Calculated properties

amorphous HfO₂ with a surface OH density of 6.7 nm⁻², Cl atom (bonded to B; accepting an H bond from O; one of 2 alike) of intact adsorbed BCl3, coverage 0.84 per nm²; r2SCAN ΔSCF on r2SCAN+rVV10 geometries (remark: its lab check passed, but had no case like this; one small patch, and a learned potential made the glass; a bond of the surface opens); EB(Cl 2p3/2) (adsorbate-free surface E_vac = 0, calibrated to one experimental line) 203.96 eV
the reaction Mo(PhEt)* → Mo* + PhEt* on Mo(110) precovered with 8.0 O per nm², 1.12 nm² cell, PhEt: ethylbenzene; RPBE//rev-vdW-DF2 (remark: this method puts whole depositions too far uphill; the layer rearranges into a higher form than its reference, and a lower one may exist); ΔE of reaction with adsorbates at infinite separation 1.16 eV
tetragonal GeSi₃ [No. 115], Mo at an interstitial site (Moᵢ), an ordered alloy; DD-RSH-CAM (remark: a lower state may be missing; this method missed its lab check); most positive thermodynamically stable charge state 1 e; lowest stable net charge 0.00 e
a-SiO₂ (normal density, bond-switching model), one CO2 molecule, at one cell's bottleneck, in a ring of 7 Si and 7 O atoms, centred 2.42 Å from the nearest atom of the undisturbed glass, closest contact C to O 2.55 Å; transition-state theory on r2SCAN+rVV10 (remark: not checked against measurements; the glass is a bond-switching model; uncertain by an order of magnitude or more; a real film may be far more permeable); log10 of that cell's dilute-gas permeability in mol/(m s Pa) at 200 °C -22.5; log10 of that cell's dilute-gas permeability in mol/(m s Pa) at 400 °C -20.6; log10 of that cell's dilute-gas permeability in mol/(m s Pa) at 900 °C -18.5
F-terminated Si(100)-(2×1) (one F per dimer atom), etch step F2(g) → F (on a further Si and a further Si) + F (on the site's own Si), with the surface's Si-Si parted (the first reaction of F2 near the Si-Si back bond of (*Ge)(*Si)SiF2; once the site has reacted with 1 F2; Ge in place of one of the site's Si neighbours), 1.18 nm² cell; HSE06-D3(BJ)//r2SCAN+rVV10 (remark: its k-points omit Γ, so the gap may be too wide); calculated Eg of the thin slab before reaction, surface states included 1.91 eV; slab HOMO energy vs. vacuum before the reaction step -7.09 eV; lowest unoccupied level of the slab relative to the vacuum level before reaction -5.18 eV; calculated band gap of the thin slab with adsorbed products, including surface states 1.40 eV
Pd3B [Pnma], r2SCAN structure, axes c < a < b; r2SCAN+SOC; areal ballistic conductance for transport normal to the (111) plane 0.558 ×10¹⁵ S/m²
monoclinic GaInO₄Zn [No. 10], Li-N pair (Li_Zn–N_O), Ga and Zn ordered in rows, charge -1, spin 1/2, on the O site with 2 Ga and 2 Zn at a mean 2.03 Å, about Cs symmetry, nucleus: Ga with 4 O at 1.88 to 2.09 Å and 1 N at 1.90 Å, 1.9 Å from the atom with the most spin, mean of 2 alike; HSE06 (remark: the isotropic part lacks core polarization); ⁶⁹Ga isotropic hyperfine coupling -133 MHz; b(⁶⁹Ga) (axial hf term, A∥ = a + 2b) 1.48 MHz
hcp Ru [P63/mmc], Hf on Ru's site; PBEsol (remark: this method missed its lab check); relaxation volume ΔV_rel 6.0 Å3; dE_f/dε for biaxial strain in the (001) plane, tension positive -148 meV/%; strain derivative of the defect formation energy under uniaxial tension along [100] -55 meV/%
the aqueous equilibrium [Bi(H2O)8]³⁺ + CH2N5⁻ ⇌ [Bi(CH3N5)(OH)(H2O)5]²⁺ + 2 H2O, ligand, in any protonation state: 5-aminotetrazolate; r2SCAN-D4/SMD//B3LYP-D4 with no outer waters (remark: the same calculation in ωB97M-V/SMD missed its lab check; the method's mean absolute error on like measurements is 8.8 log units); log K for binding at 25 °C 10.3
Si-Ge bond breaking by H2O in the water-solvated Si(GeH₃)₂(OH)-GeH₃ cluster model of SiGe, 3 further explicit waters, in pure water, associative path; ωB97M-V/C-PCM//B3LYP-D4 (remark: this method missed its lab check; a lower path may exist; ωB97M-V's barriers for Ge and SiGe are far above those from measured etch rates); activation free energy at 25 °C (largest rise from the reactants or any earlier minimum) 96.0 kJ mol⁻¹; lg(k/s⁻¹) per bond from Eyring theory in pure H2O at 25 °C -4.0
gaseous Rh(OH)2, name: dihydroxorhodium; B2GP-PLYP-D3(BJ)//ωB97X-D3(BJ) (remark: the doublet is spin-contaminated, so the true gap may differ much); doublet–quartet electronic energy gap (ED − EQ) 0.33 eV
fcc Cu Σ9 (221)[11̄0] symmetrical tilt grain boundary containing Ag, substituting for Cu, 5.21 solute atoms per nm²; r²SCAN (remark: the solute changed the boundary's structure); minimum Ag–Ag separation 2.53 angstrom; shortest Ag-Cu contact 2.72 angstrom; Bader charge qB of the Ag impurity -0.05 e; GB expansion along the plane normal, referenced to the clean GB 0.18 angstrom
gaseous c-C4H6F2, name: 1,1-difluorocyclobutane; ωB97X-D3(BJ); zero-point energy correction 2.611 eV
near-interfacial V_O in an amorphous ZrO₂/Al₂O₃ bilayer, both layers amorphous, 0.3 Å into the amorphous Al2O3 from interface 2, at a site bonded to 1 Al + 2 Zr; HISS (remark: one site in one model; the defect moves or rebonds away from this site; not converged with the cell's size; a lower structure may be missing; the same calculation in HSE06 missed its lab check); Fermi level above the amorphous ZrO₂ VBM at which charge states +2 and 0 have equal formation energy 5.24 eV
I substituting for one Nb atom at a depth of 0.7 Å in Si-terminated NbSi₂(101̄2), I relaxes off the site; rev-vdW-DF2 (remark: a host atom moved far off its site); perpendicular height of iodine measured from the outermost atoms of the clean surface 0.97 angstrom; displacement Δr of I from its nominal lattice site 2.03 angstrom; distance between I and the closest Si atom 2.75 angstrom; distance between I and the closest Nb atom 2.99 angstrom; net Bader charge of I -0.34 e; max. host atom displacement 1.38 angstrom
clean (100)-oriented TiN surface, Cl atom (bonded to Si, and to Ti of the surface; Cl-Si 2.24 Å, Cl-surface Ti 2.62 Å; one of 2 alike) of intact adsorbed Si2Cl6, coverage 0.86 per nm²; r2SCAN+rVV10 (remark: partly dissociated, with a bond stretched by over 18%); height above the topmost non-hydrogen atom of the adsorbate-free surface 2.5 angstrom